| Formula | Symmetry | Method | Surface energy σ [J/m2] |
|---|---|---|---|
| (2 0 1)-oriented La1 Te3 Y1 surface | Pnma | r²SCAN+rVV10 | 0.73 |